{"compound": "C2HfTa", "space_group": "R-3m", "system": "Au in dilute solid solution", "method": "r2SCAN", "heat of solution of Au on C's site [eV]": 4.14, "heat of solution of Au on C's site at saturation [eV]": 4.38, "change of volume by one atom of Au on C's site [Å³]": 16.6}